SnSiGeO6 (space group P1) (+0.8% biaxial strain in the (010) plane) was studied in MACE-MPA-0 (machine-learned potential), where its strain energy per atom equals 0.372 meV/atom and its average of the two in-plane principal stresses (tension taken as positive) equals 0.477 GPa.
Within SevenNet-0 (machine-learned potential), Si2GeO6 (space group C2) (+2.4% biaxial strain in the (001) plane) is found to have a strain energy per atom of 3.364 meV/atom and an average of the two in-plane principal stresses (tension taken as positive) of 1.599 GPa.
In6WO12 (space group R-3, No. 148) (-1% uniaxial strain along [1-100]) was studied in DFT (PBEsol), where its strain energy per atom equals 0.619 meV/atom and its uniaxial stress σ (positive in tension) equals -1.483 GPa.
Within MACE-MPA-0+D3(BJ) (machine-learned potential), cassiterite (SnO2) (+2% biaxial strain in the (001) plane, other dimensions held) is found to have a strain energy per atom of 10.95 meV/atom and an average of the two in-plane principal stresses (tension taken as positive) of 6.744 GPa.
InGaZnO4 (space group R3m, No. 160) (-3% uniaxial strain along [0001]) was studied in DFT (PBEsol), where its strain energy per atom equals 6.044 meV/atom and its uniaxial stress σ (positive in tension) equals -5.227 GPa.
Within PET-OMAD-S (machine-learned potential), cubic Si3N4 (+1.6% biaxial strain in the (110) plane, other dimensions held) is found to have a strain energy per atom of 10.27 meV/atom and an average of the two in-plane principal stresses (tension taken as positive) of 11.87 GPa.
Zn2SeTe (space group Pm, No. 6) (-2.25% biaxial strain in the (001) plane) was studied in PET-OMat-S+D3(BJ) (machine-learned potential), where its strain energy per atom equals 9.155 meV/atom and its average of the two in-plane principal stresses (tension taken as positive) equals -2.683 GPa.
Sr2NbTiO6 (space group P4/mmm, No. 123) (-1.5% biaxial strain in the (110) plane) was studied in DFT (PBEsol), where its strain energy per atom equals 6.434 meV/atom and its average of the two in-plane principal stresses (tension taken as positive) equals -5.454 GPa.
Within GFN1-xTB (tight binding), CuPt-ordered GaAlAs2 (space group R3m) (-1.5% uniaxial strain along [1-100]) is found to have a strain energy per atom of 1.294 meV/atom and a uniaxial stress σ (positive in tension) of -1.195 GPa.
Within DFT (PBEsol), Mg6S4TeSe (space group P3, No. 143) (-3.6% biaxial strain in the (0001) plane) is found to have a strain energy per atom of 16.86 meV/atom and an average of the two in-plane principal stresses (tension taken as positive) of -3.149 GPa.
Within GFN1-xTB (tight binding), PbRu3O8 (space group Cmmm) (-1% biaxial strain in the (001) plane) is found to have a strain energy per atom of 0.518 meV/atom and an average of the two in-plane principal stresses (tension taken as positive) of -1.355 GPa.
Within r2SCAN+D3(BJ), In2Ga6Se5S3 (space group P3m1) (-0.75% biaxial strain in the (0001) plane) is found to have a strain energy per atom of 1.169 meV/atom and an average of the two in-plane principal stresses (tension taken as positive) of -0.937 GPa.
rock-salt ZnO (space group Fm-3m) (-1% biaxial strain in the (001) plane) was studied in PET-MAD-S 1.6+D3(BJ) (machine-learned potential), where its strain energy per atom equals 1.593 meV/atom and its average of the two in-plane principal stresses (tension taken as positive) equals -2.738 GPa.
Sb2Te3 (space group R-3m) (-1% biaxial strain in the (0001) plane) was studied in PET-OMat-S+D3(BJ) (machine-learned potential), where its strain energy per atom equals 0.896 meV/atom and its average of the two in-plane principal stresses (tension taken as positive) equals -0.486 GPa.
Within PET-OMat-S (machine-learned potential), LaYO3 (space group P-3m1) (+3% biaxial strain in the (0001) plane, other dimensions held) is found to have a strain energy per atom of 26.27 meV/atom and an average of the two in-plane principal stresses (tension taken as positive) of 8.586 GPa.
Li2ClBr (space group R-3m, No. 166) (+2.25% shear strain between [1-100] and [0001]) was studied in PET-OMat-S (machine-learned potential), where its strain energy per atom equals 0.469 meV/atom and its shear component of the stress tensor equals 0.355 GPa.